First-principles data

When the tantalum-lanthanum pair (Ta(Hf)–La(Hf)) in ferroelectric orthorhombic HfO2 (charge +1, spin 1/2, about C1 symmetry, nucleus: Hf with 7 O at 2.02 to 2.24 Å, 2.09 Å from the atom with the most spin) is calculated with PBEsol on HSE06 geometries (remark: a lower, rearranged state exists; the electron may be partly the host's own; the isotropic part lacks core polarization), the ¹⁷⁷Hf Fermi contact hyperfine interaction is -17.1 MHz and the ¹⁷⁷Hf anisotropic hyperfine parameter b (A∥ = a + 2b) is -0.73 MHz.